r²SCAN+rVV10 run on silicon-rich amorphous SiN:H network in which H makes up 13% of the atoms (Si52N56H16 cell), reaction Si-N + H2 → Si-H + H-N of one molecule with one Si-N bond, at one 1.75 Å bond picked as typical, with the attacked Si bonded to 4 N, and the leaving N to 3 Si at angles of 125° and 127° to the bond, with the molecule beside it, before it reacts (remark: the glass is a bond-switching model) finished: Bader charge on Si at the site of attack = 3.10 e, net atomic charge of the leaving N from Bader analysis = -2.33 e, net Bader charge on the reacting molecule's attacking H = 0.00 e, Bader charge on the transferred H atom = -0.01 e
hybrid DFT (HSE06) run on alpha-alumina, Al vacancy (VAl), charge +1, spin 1, about C1 symmetry, nucleus: O with 4 Al at 1.86 to 2.07 Å, 2.28 Å from the atom with the most spin (remark: the state is in doubt) finished: net p-electron spin within the atom's projector augmented-wave sphere = 0.131 electrons
r²SCAN ΔSCF on r²SCAN+rVV10 geometries run on gaseous butylphosphonic acid (BuPO3H2), P atom (bonded to 3 O and C), isolated molecule finished: P 2p3/2 binding energy (referenced to the vacuum level, calibrated to one measured line) = 139.25 eV, phosphorus 2p3/2 core-electron binding energy shift (ΔCEBE) from P bonded to 3 H in gaseous PH3 = 2.21 eV, P 2p3/2 initial-state shift vs. P bound to 3 H in PH3(g) = 2.40 eV, P 2p3/2 final-state shift (screening part only) vs. P bonded to 3 H in PH3(g) = -0.19 eV
optB88-vdW//rev-vdW-DF2 run on SiF2CH3_ads on iridium (111) (remark: the same calculation in rev-vdW-DF2 missed its lab check) finished: E_form using CH4, SiH4, HF and H2 gases as references = -3.88 eV
rev-vdW-DF2 run on bilayer of α-In2Se3 (fourfold side down) in AbBcA CbBaC stacking, sites lettered from the bottom, anions in capitals (remark: not checked against measurements; rough, as the gap is nearly or fully closed; a layer's own planes slip at some shifts, so it may keep its form only by symmetry) finished: change in electrostatic potential from the bottom vacuum to the top vacuum = -1921.2 mV, interlayer shear frequency ωS in the rigid-layer model = 12.8 1/cm, interlayer breathing mode of rigid layers = 21.8 1/cm
DFT (r2SCAN) run on silicon (Fd-3m, cubic), periodically ordered alloy containing 1 Sn_Si per 16 Si lattice sites, neutral Si15Sn cell of symmetry F-43m, in shear on (111) along [11-2], other stresses relaxed finished: true shear stress at a shear strain of 1.4% = 0.78 GPa, true shear stress at a shear strain of 3.5% = 1.88 GPa, true shear stress at a shear strain of 7% = 3.55 GPa, true shear stress at a shear strain of 10.5% = 4.90 GPa, true shear stress at a shear strain of 14% = 5.98 GPa, true shear stress at a shear strain of 17.5% = 6.73 GPa
r²SCAN+rVV10 run on Cu(111) (clean surface), H2O adsorbed on a full inhibitor layer of methanethiol (bound by MeSH → CH3S* + ½ H2; 6.1 per nm²), 1.48 nm² cell finished: shortest H–S distance between the molecule and the surface (H in the molecule, S in the surface) = 2.38 Å, net Bader charge of the adsorbed molecule = -0.03 e
DFT (r2SCAN) run on titanium disilicide (Cmcm, orthorhombic), bound H–vacancy pair, with the vacancy on the Ti site, (remark: not checked against measurements) finished: base-10 logarithm of the number of vacancies per host atom needed to bind half of the hydrogen atoms at 100 °C = -5.1, base-10 logarithm of the number of vacancies per host atom needed to bind half of the hydrogen atoms at 400 °C = -2.8, base-10 logarithm of the number of vacancies per host atom needed to bind half of the hydrogen atoms at 800 °C = -1.8
DD-r²SCAN + one-dimensional multiphonon theory with HSE06 coupling run on m-hafnium oxide, N–H complex (N_i–H_i), net spin 0 μB at charge +2 and 1 μB at charge +1, in a metastable form at charge +1 (remark: one charge is never the lowest (negative U); from an extrapolated curve; near or past the s-wave limit, so it only shows fast capture; such values missed their lab check badly, and real capture can be far faster) finished: electron trapping cross-section at 300 K, direct multiphonon mechanism, trap charge +2 before capture = 3.2e-13 cm²
DFT (r2SCAN) run on indium arsenide (P63mc, hexagonal), (11-20) prismatic stacking fault, with a shift of 1/2[1-101] finished: dilatation normal to the fault plane = 0.29 Å
HSE06 on r²SCAN geometries run on amorphous InGaZnO4 of low density (5.24 g/cm³), Ga atom (bonded to 4 O; 3.43 Å from the defect) at interstitial H (charge +1; as a hydroxyl; nearest metals Zn at 2.5 Å, In at 2.7 Å, Ga at 3.2 Å, Ga at 3.4 Å and Zn at 3.5 Å) (remark: such values missed their lab check; a learned potential made the glass) finished: C_Q(⁷¹Ga) = 19.7 MHz
ωB97M-V/SMD//B3LYP-D4 with 12 explicit outer waters run on the aqueous equilibrium [Y(OH)2(H2O)5]⁺ ⇌ [Y(OH)3(H2O)4] + H⁺ (remark: this method missed its lab check; the method's mean absolute error on like measurements is 1.6 log units) finished: pK_a at 25 °C = 10.6, standard Gibbs energy of reaction (ΔrG°) at 25 °C = 60.6 kJ/mol
r²SCAN+rVV10 run on Mg-V co-doped wurtzite AlN with 4.17% Mg and 2.08% V on the cation sites, stress-free, one quasi-random Al45Mg2VN48 cell, single domain finished: frozen-ion piezoelectric stress coefficient e33 = -0.45 C/m², internal-strain term of e33 = 2.00 C/m², clamped-ion component C33 of the elastic tensor = 459 GPa
ωB97M-V//ωB97X-D3(BJ) run on gas-phase ion-pair formation e⁻ + GaMe(PH3) → Ga(PH3)⁺ + CH3⁻ + e⁻ (remark: not checked against measurements) finished: thermodynamic threshold (T = 0 K) = 7.87 eV
HSE06 on r²SCAN+rVV10 geometries run on antipolar orthorhombic (Pbca) ZrO2 with Ga on 12.5% of the cation sites and Nb on 12.5% of the cation sites, stress-free, one quasi-random Zr24Ga4Nb4O64 cell (remark: not checked against measurements) finished: calculated band gap (counting any defect levels) = 4.53 eV
a collision-limit estimate on ωB97M(2)//PBE0-D3(BJ) run on gas-phase reaction SiF3(dmae) → SiF3 + dmae, dmae: 2-dimethylaminoethoxo (remark: not checked against measurements) finished: upper-bound log10 k(p→∞) at 200 °C, with k in s⁻¹ = -39.3, upper-bound log10 k(p→∞) at 300 °C, with k in s⁻¹ = -28.8, upper-bound log10 k(p→∞) at 400 °C, with k in s⁻¹ = -21.4
a collision-limit estimate on CCSD(T)//PBE0-D3(BJ) run on gas-phase reaction AsHCl2 → AsCl2 + H (remark: not checked against measurements) finished: upper-bound log10 k(p→∞) at 200 °C, with k in s⁻¹ = -13.9, upper-bound log10 k(p→∞) at 300 °C, with k in s⁻¹ = -8.6, upper-bound log10 k(p→∞) at 400 °C, with k in s⁻¹ = -4.9
r²SCAN-D4//ωB97X-D3(BJ) run on gaseous PH2(NCO), name: (isocyanato)phosphine (remark: not checked against measurements) finished: vertical IE = 9.65 eV, AIE = 9.11 eV, adiabatic EA with the anion optimized to a complex of weakly interacting fragments = 0.39 eV, VDE of the anionic complex of weakly interacting fragments = 2.67 eV
BEEF-vdW on rev-vdW-DF2 geometries run on adsorbate-free Ru(0001) surface, ordered monolayer of the amine C12H27N (R-NH2 → RNH2*, R = dodecyl), 3.97 molecules per nm², 1 per cell (remark: not checked against measurements) finished: monolayer formation energy per molecule from the uncoated substrate and the vapor (negative values favorable) = -1.41 eV, work function Φ of the uncoated substrate = 5.23 eV
DFT (r2SCAN) run on tantalum trialuminide (I4/mmm, tetragonal), decohesion between adjacent (001) planes, D022 structure (remark: this method missed its lab check; leaves out plastic flow and lattice trapping) finished: minimum Griffith mode-I fracture toughness over crack-front directions = 1.13 MPa m^0.5, Griffith K_Ic for the toughest crack-front direction = 1.14 MPa m^0.5
CCSD(T)//ωB97X-D3(BJ) run on the gas-phase dissociation P(tBu)Cl2 → PCl2 + tBu (remark: not checked against measurements) finished: bond dissociation energy (BDE) at 0 K = 2.85 eV
RPBE ΔSCF on r²SCAN+rVV10 geometries run on bare NiAl(110) surface, In atom (in C2H6In; bonded to 2 C, and to 2 Ni and 2 Al of the surface) of reacted InMe3 (split into C2H6In (on Al and Ni) and CH3 (on Al and Ni)), coverage 1.08 per nm² (remark: not checked against measurements; other products may be lower) finished: core-level In 3d5/2 binding-energy shift (relative to In bonded to 3 C in gaseous InMe3, after adding the adsorbate-free surface's work function) = -2.10 eV
scalar-relativistic r²SCAN run on isolated neutral F–F atom pair, lowest electronic state found, the interaction energy over the bare nuclei's repulsion (remark: not checked against measurements) finished: screening function at r = 1.3 Å = -0.00164
DFT (r2SCAN) run on β-silicon nitride (P63/m, hexagonal), Ti substituting for Si (TiSi), net spin 1 μB at charge -1 and 2 μB at charge -2 (remark: such values missed their lab check) finished: free-to-bound emission linewidth at 0 K (hole capture in charge state -2) = 0.51 eV